r²SCAN+rVV10 gives the reaction O-[C3H9Si]* + Hf(NMe2)4 → O-Hf(NMe2)3* + [C3H9Si]NMe2 (Hf(NMe2)4 = tetrakis(dimethylamido)hafnium) at a full inhibitor layer of hexamethyldisilazane (bound by SiMe3(NHSiMe3) + H* → SiC3H9* + SiC3H11N; 2.5 per nm²), less one molecule per cell, on amorphous HfO2 with 6.7 OH/nm² (1.19 nm² cell) (remark: not checked against measurements; one patch of a glass that a learned potential made; other bonds change too) a reaction energy with the products still adsorbed, referenced to the separated reactants of -1.71 eV and a ΔE_rxn (separated reactants → separated products) of -0.62 eV.
r²SCAN+rVV10//rev-vdW-DF2 gives the reaction Ti(CH3CH(CH2)CH3)Cl3* + H* → TiCl3* + CH3CH(CH3)CH3* on Al-terminated γ-TiAl(110) (remark: this method puts whole depositions too far uphill; the energy of spin polarization is rev-vdW-DF2's; the slab's lower magnetic state isn't used) a reaction energy for separately adsorbed reactants and products of 0.22 eV.
r²SCAN+rVV10//rev-vdW-DF2 gives the reaction AlHI2* → AlHI* + I* on Cu(111) (remark: this method puts whole depositions too far uphill; an adsorbate has partly split) a reaction energy for separately adsorbed reactants and products of -0.04 eV.
rev-vdW-DF2 gives decomposition of adsorbed CCHCHCCC to adsorbed CCHCHC and adsorbed C2 on Al/Ir-terminated IrAl(110) (remark: not checked against measurements) a reaction energy for separately adsorbed reactants and products of 0.13 eV.
optB88-vdW//rev-vdW-DF2 predicts that CCHNCC* → CCHNC* + C* on Ni(111) (remark: not checked against measurements) has a reaction energy for separately adsorbed reactants and products of 0.34 eV.
RPBE//rev-vdW-DF2 gives CH2CCH* → CH2C* + CH* on the Ni/Si-terminated NiSi(010) surface (b < a < c) (remark: not checked against measurements) a reaction energy for separately adsorbed reactants and products of 0.05 eV.
rev-vdW-DF2 predicts that the elementary step cyclo[CH2CH2CH2CH2CH2CH2]* → cyclo[CH2CH2CH2CH2CH2CH]* + H* on the Mo(111) surface (remark: not checked against measurements) has a reaction energy for separately adsorbed reactants and products of -0.30 eV.
optB88-vdW//r²SCAN+rVV10 gives the reaction Ru(tmm)(CO)3 → Ru(tmm)(CO)2* + CO (Ru(tmm)(CO)3 = tricarbonyl(trimethylenemethane)ruthenium) at a full inhibitor layer of HCOOH (bound by HCOOH + OH* → CHO2* + H2O; 4.1 per nm²) on amorphous SiO2 with 4.1 OH/nm² (1.45 nm² cell) (remark: not checked against measurements; one patch of a glass that a learned potential made; the separated products may be too high; the slab has a lower form) a ΔE_rxn (separated reactants → separated products) of 1.23 eV.
RPBE//rev-vdW-DF2 gives the reaction Ta(NH3)F2* → Ta(NH2)(HF)F* on N-terminated ε-TaN(10-11) (remark: this method puts whole depositions too far uphill) a reaction energy for separately adsorbed reactants and products of 1.18 eV.
rev-vdW-DF2 predicts that H2(ads) + F(ads) → HF(ads) + H(ads) on Si-terminated tetragonal MoSi2(112) (remark: not checked against measurements) has a reaction energy for separately adsorbed reactants and products of 1.00 eV.
r²SCAN+rVV10 gives the reaction S-S + HF → S-F + H-S of one molecule with one S-S bond in GeS2 glass (at one 2.06 Å bond picked for a low transition state, with the attacked S bonded to 2 S, and the leaving S to 1 S and 1 Ge at an angle of 96° to the bond) (remark: this method missed its lab check on reaction energies; a learned potential made the glass) a reaction energy ΔE referenced to the isolated molecule and the bare glass, negative if favorable of 1.22 eV.
rev-vdW-DF2 gives surface decomposition of SiHI* to SiH* + I* on the Si termination of tetragonal-phase WSi2(112) (remark: not checked against measurements) a reaction energy for separately adsorbed reactants and products of -0.31 eV.
r²SCAN+rVV10//rev-vdW-DF2 gives the reaction cyclo[CCHCH2CHCHCHCHCH]* → CHCHCHCHCHCH2CHC* on Al-terminated θ-CuAl2(001) (remark: not checked against measurements) a reaction energy for separately adsorbed reactants and products of -0.64 eV.
RPBE//rev-vdW-DF2 gives the reaction SiCl4* → SiCl3* + Cl* on Ru/Si-terminated CsCl-type RuSi(110) (remark: not checked against measurements) a reaction energy for separately adsorbed reactants and products of -0.61 eV.
r²SCAN+rVV10//rev-vdW-DF2 predicts that Al(N(CH3)2)I* decomposition to AlI* and N(CH3)2* on the Al termination of Al3Ti(110) (remark: this method puts whole depositions too far uphill) has a reaction energy for separately adsorbed reactants and products of 0.49 eV.
r²SCAN+rVV10 predicts that the reaction GeH2(g) → GeH2* (addition to dangling bonds; the Ge atom bridges the two sites) at neighbouring atoms of two dimers in one row (bare Si and bare Si) on 2×1 reconstruction of the clean Si(001) surface (2.36 nm² cell) (remark: not checked against measurements; a state with two lone dangling bonds may have a lower, spin-polarized form) has an E(product) − E(separated reactants) of -3.12 eV.
HSE06-D3(BJ)//r²SCAN+rVV10 gives the reaction Hf(NMe2)4 → Hf(NMe2)3* + NMe2* (Hf(NMe2)4 = tetrakis(dimethylamido)hafnium) at a full inhibitor layer of ethanol (bound by EtOH + OH* → C2H5O* + H2O; 5.6 per nm²), less one molecule per cell, on Cu2O(100) with bridging OH at an areal density of 5.6/nm², standing in for copper's native oxide (1.43 nm² cell) (remark: not checked against measurements; other bonds change too) a reaction energy with the products still adsorbed, referenced to the separated reactants of 0.79 eV.
r²SCAN+rVV10 gives the reaction O-H* + Ru(tmm)(CO)3 → O-Ru(CO)3(tmm·H)* (Ru(tmm)(CO)3 = tricarbonyl(trimethylenemethane)ruthenium) at a full inhibitor layer of trimethoxy(propyl)silane (bound by Si(nPr)(OMe)3 + H* → SiC5H13O2* + CH4O; 2.3 per nm²), less one molecule per cell, on hydroxylated monoclinic ZrO2(-111), with 4.5 bridging OH per nm² (1.33 nm² cell) (remark: not checked against measurements) a reaction energy with the products still adsorbed, referenced to the separated reactants of -0.31 eV.
r²SCAN+rVV10 predicts that the reaction Ge-H* + HfCl4 → Ge-HfCl3* + HCl on hydrogen-passivated Si0.5Ge0.5(100)-(2×1) surface with a single H on every dimer atom (1.22 nm² cell) (remark: not checked against measurements; one random arrangement of the alloy) has a reaction energy with the products still adsorbed, referenced to the separated reactants of 0.76 eV, a ΔE_rxn (separated reactants → separated products) of 1.17 eV and a product desorption energy of 0.42 eV.
rev-vdW-DF2 gives the reaction C6H6* → CHCHCHCHCHCH* on Rh(111) (remark: not checked against measurements) a reaction energy for separately adsorbed reactants and products of 0.84 eV.
ωB97M-V//r²SCAN+rVV10 gives the reaction SiMe3Cl → SiMe3* + Cl* (SiMe3Cl = chlorotrimethylsilane) on amorphous Al2O3 with 7.2 OH/nm² (1.11 nm² cell) (remark: not checked against measurements; one patch of a glass that a learned potential made; the slab has a lower form) a reaction energy with the products still adsorbed, referenced to the separated reactants of -0.53 eV.
optB88-vdW//rev-vdW-DF2 predicts that H transfer from adsorbed SiH3I to the Si/Ti-terminated C54-TiSi2(131) surface (unit cell with a < b < c) to give SiH2I* and H* (remark: not checked against measurements) has a reaction energy for separately adsorbed reactants and products of -0.44 eV.
rev-vdW-DF2 predicts that the reaction Co(EtCp)* + H* → Co* + EtCpH* on Al/Co-terminated CoAl(110) (EtCpH: 1-ethylcyclopentadiene) (remark: this method puts whole depositions too far uphill; the program warned about an electronic state) has a reaction energy for separately adsorbed reactants and products of 0.95 eV.
RPBE//rev-vdW-DF2 gives CH3F* dissociation to CH3* + F* at the (211) surface of iridium (remark: not checked against measurements) a reaction energy for separately adsorbed reactants and products of -1.21 eV.
optB88-vdW//r²SCAN+rVV10 gives the reaction H2 → H* + H* (on the surface's metal atoms) on bare TiN(100) surface (1.16 nm² cell) (remark: not checked against measurements) a reaction energy with the products still adsorbed, referenced to the separated reactants of 0.52 eV.
rev-vdW-DF2 gives the reaction NH* → H* + N* on Ru(0001) precovered with 9.8 NH per nm² (1.02 nm² cell) (remark: not checked against measurements) a reaction energy for separately adsorbed reactants and products of 0.37 eV.
RPBE//r²SCAN+rVV10 predicts that the ligand transfer F* + Sn(acac)2 → acac* + SnF(acac), which hands acac to a top Si atom (originally bonded to 3 N and 1 F) on β-Si3N4(0001) (θ_F = 6.0 nm⁻², θ_NH = 6.0 nm⁻²) (1.50 nm² cell) (remark: not checked against measurements; the product has a lower form) has a ΔE_rxn (separated reactants → separated products) of 1.12 eV and a desorption energy (E_des) of the gas-phase product of -0.51 eV.
r²SCAN+rVV10 gives the reaction Cl* + H* → HCl(g) (recombinative desorption) at neighbouring atoms of two dimers in one row (Si-Cl and Si-H) on otherwise clean Si0.25Ge0.75(001)-2×1, strained to the lattice of Si (−3.0%) (2.36 nm² cell) (remark: not checked against measurements; a state with two lone dangling bonds may have a lower, spin-polarized form; one random arrangement of the alloy) an energy of reaction to the separated products of 2.65 eV, a reaction energy to the adsorbed products, before desorption of 2.25 eV and an E_des of the gaseous product of 0.39 eV.
r²SCAN+rVV10//rev-vdW-DF2 predicts that the reaction Mo(NH2)F2* → MoF2* + NH2* on Mo/N-terminated β-Mo2N(001) (remark: this method puts whole depositions too far uphill) has a reaction energy for separately adsorbed reactants and products of 0.36 eV.
optB88-vdW//r²SCAN+rVV10 predicts that the reaction Hf(NMe2)4 → HfC8H24N4(H2)* (in which the surface's O-H bond parts, with what it took from the surface in brackets; Hf(NMe2)4 = tetrakis(dimethylamido)hafnium) at a full inhibitor layer of trimethoxy(propyl)silane (bound by Si(nPr)(OMe)3 + H* → SiC5H13O2* + CH4O; 1.6 per nm²) on amorphous Ta2O5 with 4.7 OH per nm² (1.27 nm² cell) (remark: not checked against measurements; one patch of a glass that a learned potential made; the slab has a lower form) has a reaction energy with the products still adsorbed, referenced to the separated reactants of -1.20 eV.
rev-vdW-DF2 gives SiFI3* → SiI3* + F* on Co/Si-terminated CoSi(100) (remark: not checked against measurements) a reaction energy for separately adsorbed reactants and products of 0.20 eV.
RPBE//rev-vdW-DF2 gives CCHCHCHO* dissociation to CCHCHCO* + H* at the (110) surface of tungsten (remark: not checked against measurements) a reaction energy for separately adsorbed reactants and products of -0.66 eV.